crystal	symmetry	case	method	remark	result
gamma-PbGe4O9	-	-	r²SCAN	-	calculated minimum vertical band gap 4.461 eV
Zr4Fe7Ge6	Im-3m	-	r²SCAN	-	total magnetic moment per atom 0.76 μB per atom
SrPb5Te6	C2/m	-	HSE06	-	calculated energy gap 1.57 eV
KTlBr2	R-3m	-	r²SCAN	-	elastic stiffness c13 15.32 GPa; elastic stiffness c33 23.84 GPa; elastic stiffness c44 13.38 GPa; Poisson's ratio (Hill) 0.313; vL (polycrystal) 2.475 km/s; speed of sound (shear waves, polycrystal) 1.291 km/s
HfO2	Pa-3	-	vdW-DF	-	average electron effective mass 0.67 mₑ
W2S3	P2_1/m	(001) biaxial strain, ε = +1%	LDA	-	density of states N(E) averaged over approximately EF ± 0.2 eV 0.342 states/eV per atom
Sn2BiNbO6	R3	-	HSE06	-	average electron effective mass 1.05 mₑ
FePt6Ni	P4/mmm	(001) biaxial strain, ε = -2%	SCAN+rVV10	-	density of states N(E) averaged over approximately EF ± 0.2 eV 0.790 states/eV per atom; largest on-site spin moment 3.473 μB
Ni2Cu2Al3	I4mm	-	HSE06	-	calculated energy gap 0.00 eV
Ni2Cu7Sn3	Imm2	-	LDA	doubtful: it includes the strain energy of another functional's geometry	formation energy per atom 0.01 eV per atom
Mn3FeGe2F12	C2	on the lattice of Mn3FeSn2F12	rev-vdW-DF2+U	-	total magnetic moment per atom 1.06 μB per atom
Zr4GaB	P4/mcc	-	HSE06	-	calculated energy gap 0.00 eV
Nb4W2PtCu	R-3m	-	HSE06	-	volume per atom 16.4 A^3/atom
AgZn2GaS4	Ama2	-	mBJ	-	average electron effective mass 0.27 mₑ
Mg2AlSbN4	Pmn2_1	-	PBEsol	-	average electron effective mass 0.22 mₑ
Ti2Ru2CoCuAl2	P-4m2	-	HSE06	-	density of states N(E) averaged over approximately EF ± 0.2 eV 0.258 states/eV per atom